formula; symmetry; case; theory; distance between the film's outermost nuclei other than H [Å]; shortest distance between two atoms other than H [Å]
lonsdaleite germanium(0001); -; H-passivated thin film, t = 13.2 Å; DFT-r2SCAN; 10.63; 2.438
monoclinic ordered Ge0.25Si0.75(100); C2/m; H-passivated thin film, t = 6.3 Å; DFT-PBEsol; 3.878; 2.344
wurtzite SiGe; P63mc; (11-20) surface, 3.9 Å film, hydrogen-capped; DFT-r2SCAN; 1.909; 2.376
4H-silicon carbide(10-10); -; H-passivated thin film, t = 10.7 Å; DFT-r2SCAN; 9.739; 1.872